DFT results

## ZnTa2O6 (P42/mnm)
HSE06 hybrid DFT results
theoretical width of the largest electronic gap close to E_F: 4.421 eV
theoretical energy gap between occupied and unoccupied states: 4.421 eV
expt.: ZnTa2O6 (Pbcn): band gap 4.36 eV

## MgLa2YO (P4/mmm), neutral Y-on-La antisite, 30-atom cell
r2SCAN meta-GGA results
average DOS within approximately ±0.4 eV of the Fermi level: 0.800 states/eV per atom